{"compound": "CH3CH2CHCH2 adsorbed on Ru(10-11)", "method": "rev-vdW-DF2", "ZPE change on adsorption [eV]": -0.06, "q_ads (Bader) [e]": -0.32, "ΔΦ (after minus before adsorption) at one adsorbate per 0.93 nm² [eV]": -0.82, "ω_max of the adsorbate (harmonic) [cm⁻¹]": 3035}
{"compound": "AlI3 adsorbed on the Mo(111) surface", "method": "rev-vdW-DF2", "ZPE change on adsorption [eV]": 0.01, "q_ads (Bader) [e]": -0.46, "ΔΦ (after minus before adsorption) at one adsorbate per 1.2 nm² [eV]": 0.28, "ω_max of the adsorbate (harmonic) [cm⁻¹]": 255}